DFT results

* one F atom replacing one O atom in amorphous In-Zn oxide (In:Zn atomic ratio 1:5), O site, d(O–Zn) = 1.96, 1.98, 2.00 Å and d(O–In) = 2.23 Å in the defect-free cell: r2SCAN (remark: a learned potential made the glass; not checked against measurements; one site in one model; in a larger cell the conduction band may take its electrons) (+1/-1) thermodynamic transition level below the conduction band edge -1.23 eV
* gaseous RuOF2, name: difluorooxoruthenium: ωB97X-D3(BJ) ZPE correction 0.184 eV
* reaction Cu(cod)* → Cu(cyclo[CCH2CH2CHCHCH2CH2CH])* + H* on Al-terminated θ-CuAl2(001), cod: 1,5-cyclooctadiene: harmonic transition-state theory on rev-vdW-DF2 (remark: this method missed its lab check on barriers) 200 °C forward rate constant, log10(k/s⁻¹) 3.3, 300 °C forward rate constant, log10(k/s⁻¹) 5.0, 400 °C forward rate constant, log10(k/s⁻¹) 6.3
* CH₂CHCH₂O* + O* → CH₂CHCHO* + OH* on Rh(111): r2SCAN+rVV10//rev-vdW-DF2 (remark: not checked against measurements; the slab's lower magnetic state isn't used) reaction energy at infinite separation of the adsorbed species -0.48 eV
* 5-layer stack of BN in Ab Ca Bc Cb Ba stacking, stacking sequence read from the bottom up, capital letters denote anions: r2SCAN+rVV10 interplanar spacing across the van der Waals gap between layers 1 and 2 from the bottom 3.277 Å, interplanar spacing across the van der Waals gap between layers 2 and 3 from the bottom 3.261 Å, interplanar spacing across the van der Waals gap between layers 3 and 4 from the bottom 3.269 Å, interplanar spacing across the van der Waals gap between layers 4 and 5 from the bottom 3.275 Å
* an isolated pair of neutral Ru and Cs atoms, lowest electronic state found, classical scattering by the repulsive part of the potential, Ru striking Cs at rest, by laboratory energy: scalar-relativistic r2SCAN (remark: not checked against measurements) nuclear stopping power per unit atomic number density at 176 eV 464 eV Å², nuclear stopping power per unit atomic number density at 528 eV 914 eV Å², nuclear stopping power per unit atomic number density at 1760 eV 1710 eV Å², nuclear stopping power per unit atomic number density at 5281 eV 2790 eV Å²
* water attack facilitated by H₃PO₄(aq) on the SiN_x model cluster Si(NH₂)F₂-N(SiH₃)₂ with rupture of the Si–N bond, 1 M etchant, 3 more waters treated explicitly, associative channel: ωB97M-V/SMD//B3LYP-D4 (remark: this method missed its lab check) ΔE(IM3, adduct) relative to separated reactants -116.0 kJ mol⁻¹, electronic energy of the fourth transition state relative to the separated reactants (Si-O breaks and H transfer) -73.5 kJ/mol, electronic energy ΔE of the fourth reaction intermediate (adduct) referenced to infinitely separated reactants -91.4 kJ mol⁻¹, electronic energy of the fifth transition state relative to the separated reactants (H transfer) -52.3 kJ/mol, ΔE_elec of the adduct Int5 relative to infinitely separated reactants -83.7 kJ mol⁻¹, electronic energy of the sixth transition state relative to the separated reactants (Si-N breaks) -49.8 kJ/mol
* isolated neutral Se–Nb atom pair, sign convention: + for a positive Nb end, state: lowest found: scalar-relativistic r2SCAN μ(R = 1.3 Å) -1.01 D, μ(R = 1.4 Å) 0.00 D, μ(R = 1.5 Å) 0.81 D, μ(R = 1.6 Å) 1.48 D, μ(R = 1.8 Å) 2.55 D, μ(R = 2 Å) 3.49 D